First-principles data

formula	space group	theory	electronic dielectric permittivity ε_el (r2SCAN meta-GGA)
BaAu2SnS4	C2221	r2SCAN	6.70